{"formula": "Sc4In3Al", "sg": "P4/mmm", "xc": "r2SCAN meta-GGA", "CIELAB lightness": 75, "color coordinate a*": 0.00, "b* (CIELAB color)": -1, "metric chroma C*_ab": 1}
{"formula": "LuRuH4", "sg": "Ama2", "xc": "r2SCAN meta-GGA", "CIELAB lightness": 63, "color coordinate a*": 10, "b* (CIELAB color)": 2, "metric chroma C*_ab": 10}
{"formula": "Sc2FeB6", "sg": "Pbam", "xc": "r2SCAN meta-GGA", "CIELAB lightness": 75, "color coordinate a*": -1, "b* (CIELAB color)": 1, "metric chroma C*_ab": 2}
{"formula": "Heusler ScPt2Al", "xc": "r2SCAN meta-GGA", "CIELAB lightness": 78, "color coordinate a*": 14, "b* (CIELAB color)": 30, "metric chroma C*_ab": 33}
{"formula": "LuAgPb", "sg": "P-62m", "xc": "r2SCAN meta-GGA", "CIELAB lightness": 78, "color coordinate a*": -2, "b* (CIELAB color)": -2, "metric chroma C*_ab": 2}
{"formula": "Sr2SnBiN", "sg": "P4/mmm", "xc": "r2SCAN+rVV10", "CIELAB lightness": 77, "color coordinate a*": 4, "b* (CIELAB color)": 4, "metric chroma C*_ab": 6}
{"formula": "Sr2NiPtAl4", "sg": "Amm2", "xc": "r2SCAN meta-GGA", "CIELAB lightness": 73, "color coordinate a*": 6, "b* (CIELAB color)": 5, "metric chroma C*_ab": 7}
{"formula": "NdAuIn", "sg": "P-62m", "xc": "r2SCAN meta-GGA", "CIELAB lightness": 78, "color coordinate a*": 5, "b* (CIELAB color)": 1, "metric chroma C*_ab": 5}
{"formula": "La3ScAu2", "sg": "Ibam", "xc": "r2SCAN meta-GGA", "CIELAB lightness": 81, "color coordinate a*": 0.00, "b* (CIELAB color)": 4, "metric chroma C*_ab": 4}
{"formula": "Cu8Au4In", "sg": "Pmm2", "xc": "r2SCAN meta-GGA", "CIELAB lightness": 86, "color coordinate a*": 0.00, "b* (CIELAB color)": 6, "metric chroma C*_ab": 6}
{"formula": "KPt4Ge4", "sg": "I422", "xc": "r2SCAN meta-GGA", "CIELAB lightness": 77, "color coordinate a*": -5, "b* (CIELAB color)": 2, "metric chroma C*_ab": 5}
{"formula": "MgGa3", "sg": "Pm-3m", "xc": "r2SCAN meta-GGA", "CIELAB lightness": 95, "color coordinate a*": 1, "b* (CIELAB color)": 2, "metric chroma C*_ab": 2}
{"formula": "MnFe3Si8", "sg": "P4/mmm", "xc": "r2SCAN meta-GGA", "CIELAB lightness": 72, "color coordinate a*": -1, "b* (CIELAB color)": 1, "metric chroma C*_ab": 2}
{"formula": "SrSn2Te4", "sg": "Cmcm", "xc": "r2SCAN+rVV10", "CIELAB lightness": 73, "color coordinate a*": 2, "b* (CIELAB color)": -3, "metric chroma C*_ab": 4}
{"formula": "Y2PtCu3Al4", "sg": "P-4m2", "xc": "r2SCAN meta-GGA", "CIELAB lightness": 79, "color coordinate a*": 8, "b* (CIELAB color)": 15, "metric chroma C*_ab": 17}
{"formula": "Sc4C", "sg": "P-3m1", "xc": "r2SCAN meta-GGA", "CIELAB lightness": 73, "color coordinate a*": -4, "b* (CIELAB color)": 2, "metric chroma C*_ab": 5}
{"formula": "Ba5Ga5Sn", "sg": "P-6m2", "xc": "r2SCAN meta-GGA", "CIELAB lightness": 76, "color coordinate a*": 1, "b* (CIELAB color)": 2, "metric chroma C*_ab": 3}
{"formula": "Sc2RuCu", "sg": "Fm-3m", "xc": "r2SCAN meta-GGA", "CIELAB lightness": 75, "color coordinate a*": 1, "b* (CIELAB color)": 5, "metric chroma C*_ab": 5}
{"formula": "LaTiRh", "sg": "P4/nmm", "xc": "r2SCAN meta-GGA", "CIELAB lightness": 77, "color coordinate a*": -4, "b* (CIELAB color)": -1, "metric chroma C*_ab": 5}
{"formula": "CaMg9Ag2", "sg": "I41/amd", "xc": "r2SCAN meta-GGA", "CIELAB lightness": 90, "color coordinate a*": 1, "b* (CIELAB color)": -1, "metric chroma C*_ab": 1}
{"formula": "LaScNi2Sn2", "sg": "P-3m1", "xc": "r2SCAN meta-GGA", "CIELAB lightness": 71, "color coordinate a*": -1, "b* (CIELAB color)": -2, "metric chroma C*_ab": 2}
{"formula": "HfTiMnIn", "sg": "P4mm", "xc": "r2SCAN meta-GGA", "CIELAB lightness": 76, "color coordinate a*": 1, "b* (CIELAB color)": 0.00, "metric chroma C*_ab": 1}
{"formula": "Ni2Zn3In", "sg": "P6/mmm", "xc": "r2SCAN meta-GGA", "CIELAB lightness": 76, "color coordinate a*": -7, "b* (CIELAB color)": 7, "metric chroma C*_ab": 10}
{"formula": "YPd4GaAl2", "sg": "R-3m", "xc": "r2SCAN meta-GGA", "CIELAB lightness": 84, "color coordinate a*": 1, "b* (CIELAB color)": 22, "metric chroma C*_ab": 22}